Calculations on ZrScTlS4 in #12 with r²SCAN+rVV10 yield a density ρ of 4.71 g/cm^3 and a cohesion energy of 5.21 eV per atom.